When MgRh3S6O24 [R3] is calculated with r2SCAN, the n(Rh 4d) per atom summed over filled states is 7.1, the band center ε_4d − E_F of occupied Rh states is -2.37 eV, the n(S 3p) per atom summed over filled states is 1.2, the band center ε_3p − E_F of occupied S states is -7.26 eV, the n(O 2p) per atom summed over filled states is 4.8 and the band center ε_2p − E_F of occupied O states is -4.10 eV.

When Cu3Au2Al2 [C2/m] is calculated with r2SCAN, the density of states at the Fermi level with spin-orbit coupling is 0.26 per eV per atom.